crystal; method; surface energy [J/m2]
palmierite-type Ba3Nb2O8(0001) surface; r2SCAN; 0.71